Q: What does DFT (r2SCAN) give for Li2HgSiO4 (No. 121)?
A: The m*e along the lightest axis is 0.34 mₑ, the maximum directional electron effective mass is 0.47 mₑ, the conduction-band density of states effective mass is 0.37 mₑ, the energy of the next band above the CBM at the same k-point, relative to the CBM is 4.62 eV, the smallest vertical gap to the next band up among states near the conduction band edge is 4.56 eV and the absolute CBM offset between spin channels is 0.00 eV.